{"compound": "Ba2Pd3In", "space_group": "#166", "system": "neutral Pd vacancy (V_Pd), supercell of 24 atoms", "method": "hybrid DFT (HSE06)", "DOS near EF (about ±0.4 eV) [states/eV per atom]": 0.475}
{"compound": "La2AgBi", "space_group": "#123", "system": "neutral La vacancy (V_La), supercell of 32 atoms", "method": "HSEsol", "DOS near EF (about ±0.4 eV) [states/eV per atom]": 0.686}
{"compound": "MoN", "space_group": "#156", "system": "Re-on-Mo substitution (Re_Mo), site fraction 1/18", "method": "hybrid DFT (HSE06)", "DOS near EF (about ±0.4 eV) [states/eV per atom]": 0.413}
{"compound": "Nb5WCN5", "space_group": "#8", "method": "DFT-PBEsol", "DOS near EF (about ±0.4 eV) [states/eV per atom]": 0.228}
{"compound": "AgCu4In", "space_group": "#216", "system": "neutral antisite In on the Cu sublattice (In_Cu), supercell of 24 atoms", "method": "DFT (LDA)", "DOS near EF (about ±0.4 eV) [states/eV per atom]": 0.342}
{"compound": "Ni4Cu2Ag", "space_group": "#38", "method": "DFT (r2SCAN)", "DOS near EF (about ±0.4 eV) [states/eV per atom]": 0.849, "spin polarisation near the Fermi level [%]": -65.19, "maximum site-projected spin moment [μB]": 0.720, "alloy formation enthalpy from the I4/mmm parent compounds Ni4Cu3 and Ni4Ag3 [meV per atom]": 35.12}
{"compound": "SrZn3", "space_group": "C2/m", "system": "Li substituting for Zn (site 3 of 3), 1 in 27", "method": "DFT-PBEsol", "DOS near EF (about ±0.4 eV) [states/eV per atom]": 0.488}
{"compound": "Ta6WMo5", "space_group": "#12", "system": "vanadium-on-Mo substitution (site 3 of 3), site fraction 1/10", "method": "DFT-PBEsol", "DOS near EF (about ±0.4 eV) [states/eV per atom]": 0.817}
{"compound": "Cu2PbS2Se", "space_group": "Cm", "method": "WC", "DOS near EF (about ±0.4 eV) [states/eV per atom]": 0.598}
{"compound": "TaPt2S3Se3", "space_group": "#156", "method": "MS-B86bl", "DOS near EF (about ±0.4 eV) [states/eV per atom]": 0.218}
{"compound": "MgAgSe2O6", "space_group": "#12", "system": "neutral native O interstitial (O_i), supercell of 30 atoms", "method": "DFT (LDA)", "DOS near EF (about ±0.4 eV) [states/eV per atom]": 0.204}
{"compound": "Pt4SSe6Te", "space_group": "#1", "system": "As-on-S substitution (As_S), site fraction 1/4", "method": "GFN1-xTB (tight binding)", "DOS near EF (about ±0.4 eV) [states/eV per atom]": 0.312}
{"compound": "W5Si3", "space_group": "#15", "system": "Re-on-W substitution (Re_W) (6-fold site), site fraction 1/20", "method": "HISS", "DOS near EF (about ±0.4 eV) [states/eV per atom]": 0.463}
{"compound": "EuBi2O4Br", "space_group": "P4/mmm", "system": "neutral Eu-on-Bi antisite, 32-atom cell", "method": "DFT (r2SCAN)", "DOS near EF (about ±0.4 eV) [states/eV per atom]": 0.312, "spin polarisation near the Fermi level [%]": 96.41, "net magnetic moment of the simulation cell (spin only) [μB]": 30, "maximum site-projected spin moment [μB]": 5.995}
{"compound": "tetragonal Pt2Si", "method": "DFT-PBEsol", "DOS near EF (about ±0.4 eV) [states/eV per atom]": 0.278}
{"compound": "Ru2FeAl", "space_group": "#166", "system": "Co-on-Fe substitution (Co_Fe), site fraction 1/8", "method": "DFT (r2SCAN)", "DOS near EF (about ±0.4 eV) [states/eV per atom]": 0.597, "spin polarisation near the Fermi level [%]": -11.92, "net magnetic moment of the simulation cell (spin only) [μB]": 0.160, "maximum site-projected spin moment [μB]": 3.077}
{"compound": "Co2AgCu2Al5", "space_group": "#8", "method": "TM", "remark": "doubtful: the average over energy may be far from the value at the Fermi level itself, and can even change the other way", "DOS near EF (about ±0.4 eV) [states/eV per atom]": 0.401}
{"compound": "Au", "space_group": "#229", "system": "substitutional Ni atom (Ni_Au), 3.12% Ni substitution", "method": "DFT (r2SCAN)", "DOS near EF (about ±0.4 eV) [states/eV per atom]": 0.328}
{"compound": "Ni6InSn", "space_group": "#187", "method": "HSEsol", "DOS near EF (about ±0.4 eV) [states/eV per atom]": 0.538}
{"compound": "Pd6ZnBi", "space_group": "#123", "system": "neutral Bi vacancy (V_Bi), supercell of 32 atoms", "method": "r²SCAN+SOC", "DOS near EF (about ±0.4 eV) [states/eV per atom]": 0.794}
{"compound": "PdAu5In2", "space_group": "#55", "system": "neutral Au vacancy (V_Au) (site 2 of 3), supercell of 32 atoms", "method": "DFT (r2SCAN)", "DOS near EF (about ±0.4 eV) [states/eV per atom]": 0.338}
{"compound": "Hf2Ta2WC5", "space_group": "R-3m", "system": "neutral W vacancy, 40-atom cell", "method": "DFT (r2SCAN)", "DOS near EF (about ±0.4 eV) [states/eV per atom]": 0.246}
{"compound": "GeSi12C3", "space_group": "#8", "system": "N-on-C substitution (N_C) (site 1 of 3), site fraction 1/6", "method": "HISS+SOC", "remark": "doubtful: the cells may differ in a second way, such as a distortion that only some of them made, so their differences needn't come from the stated change", "DOS near EF (about ±0.4 eV) [states/eV per atom]": 0.055}
{"compound": "Zr7C3N4", "space_group": "C2/m", "system": "S substituting for N (site 1 of 2), 1 in 12", "method": "SOGGA", "DOS near EF (about ±0.4 eV) [states/eV per atom]": 0.269}